With DFT-r2SCAN, we obtain for a Zn_Ga substituent at a Ga dangling-bond site with three N back-bonds near the SiO<sub>2</sub>/polar-GaN interfaces (depth 0.7 Å in the GaN, Ga-polar (0001) face against SiO<sub>2</sub>, interface 1) (remark: one site in one model; shallow levels aren't counted) a sole stable charge state within the GaN band gap of 0.00 e. With DFT-r2SCAN, we obtain for an N vacancy near the interface of Si<sub>3</sub>N<sub>4</sub> on the polar faces of GaN (depth 6.0 Å in the GaN, N-polar (000-1) face against Si<sub>3</sub>N<sub>4</sub>, interface 2) (remark: one site in one model; shallow levels aren't counted) a sole stable charge state within the GaN band gap of 1 e.